compound & symmetry & functional & result \\
\hline
SrZn2O3 & Cmc2_1, No. 36 & DFT (PBEsol) & lowest principal piezoelectric d coefficient (E ∥ polar axis) -13.3 pC/N; largest squared coupling factor of the thickness-shear mode 19.9 %; largest transverse piezoelectric stress coefficient e31,f of a film clamped in plane 1.53 C/m2; highest thin-film figure of merit for energy harvesting (e31,f²/ε) 19.4 GPa \\
BeGeF4 & Pmn2_1, No. 31 & DFT (PBEsol) & lowest principal piezoelectric d coefficient (E ∥ polar axis) 0.4 pC/N; largest squared coupling factor of the thickness-shear mode 14.6 %; largest transverse piezoelectric stress coefficient e31,f of a film clamped in plane 0.48 C/m2; highest thin-film figure of merit for energy harvesting (e31,f²/ε) 5.4 GPa \\
LaBi2SbO6 & Cmc2_1, No. 36 & DFT (PBEsol) & lowest principal piezoelectric d coefficient (E ∥ polar axis) -4.3 pC/N; largest squared coupling factor of the thickness-shear mode 4.1 %; largest transverse piezoelectric stress coefficient e31,f of a film clamped in plane 0.95 C/m2; highest thin-film figure of merit for energy harvesting (e31,f²/ε) 2.2 GPa \\
Ga2GeS5 & Imm2, No. 44 & r2SCAN meta-GGA & lowest principal piezoelectric d coefficient (E ∥ polar axis) -0.3 pC/N; largest squared coupling factor of the thickness-shear mode 1.9 %; largest transverse piezoelectric stress coefficient e31,f of a film clamped in plane 0.19 C/m2; highest thin-film figure of merit for energy harvesting (e31,f²/ε) 0.5 GPa \\
InGaN2 & Pna2_1, No. 33 & DFT-LDA & lowest principal piezoelectric d coefficient (E ∥ polar axis) -2.9 pC/N; largest squared coupling factor of the thickness-shear mode 4.7 %; largest transverse piezoelectric stress coefficient e31,f of a film clamped in plane 0.97 C/m2; highest thin-film figure of merit for energy harvesting (e31,f²/ε) 8.0 GPa \\
Na2Sr2Ti4VSi2O16(PO4) & C2, No. 5 & r2SCAN meta-GGA & lowest principal piezoelectric d coefficient (E ∥ polar axis) -1.7 pC/N; largest squared coupling factor of the thickness-shear mode 8.7 % \\
Na3AsS4 & Pmn2_1, No. 31 & DFT (PBEsol) & lowest principal piezoelectric d coefficient (E ∥ polar axis) -20.9 pC/N; largest squared coupling factor of the thickness-shear mode 10.9 %; largest transverse piezoelectric stress coefficient e31,f of a film clamped in plane 0.45 C/m2; highest thin-film figure of merit for energy harvesting (e31,f²/ε) 2.5 GPa \\
Li2GeI4 & Fmm2, No. 42 & r2SCAN meta-GGA & lowest principal piezoelectric d coefficient (E ∥ polar axis) 0.8 pC/N; largest squared coupling factor of the thickness-shear mode 14.7 %; largest transverse piezoelectric stress coefficient e31,f of a film clamped in plane 0.46 C/m2; highest thin-film figure of merit for energy harvesting (e31,f²/ε) 1.0 GPa \\
LiBF4 & Pmn21 & DFT (PBEsol) & lowest principal piezoelectric d coefficient (E ∥ polar axis) -7.3 pC/N; largest squared coupling factor of the thickness-shear mode 5.2 %; largest transverse piezoelectric stress coefficient e31,f of a film clamped in plane 0.33 C/m2; highest thin-film figure of merit for energy harvesting (e31,f²/ε) 1.9 GPa \\